Simulation summary

| compound | symmetry | case | theory | remark | result |
|---|---|---|---|---|---|
| BaCaCdSb2 | No. 36 | - | PET-OMat-S (machine-learned potential) | without LO-TO splitting | maximum zone-center phonon frequency (no LO-TO splitting) 201 cm⁻¹ |
| V7Ge | I4/mmm | (100) surface, 6.3 Å film | DFT-PBEsol | - | theoretical band gap 0.00 eV |
| ReO2F3 | P21/c | Mo substituting for Re, 1 in 8 | DFT-HSE06 | - | theoretical energy gap between occupied and unoccupied states 3.162 eV; net spin magnetic moment per cell 1 μB; largest local spin magnetic moment μ_spin 0.785 μB |
| CaAg2SiSe4 | No. 23 | - | r2SCAN+D3(BJ) | - | V/N 23.7 Å³/atom |